Calculated properties

Formula	System	Theory	Remark	Minimum O-Hf distance between adsorbate O and surface Hf [Å]	min. d(H···F), H-bond with the adsorbed molecule's O-H as the donor [Å]	Largest change in oxygen-hydrogen bond length on adsorption [Å]	Largest change in carbon-oxygen bond length on adsorption [Å]	Largest change in carbon-hydrogen bond length on adsorption [Å]
MeOH adsorbed on amorphous HfO2 with 6.7 F per nm²	adsorbed as the whole molecule, 0.84 per square nanometre	r²SCAN+rVV10	one small patch, and a learned potential made the glass; the surface is metastable, as it has a lower form; a bond of the surface opens	2.21	1.64	0.023	0.022	-0.006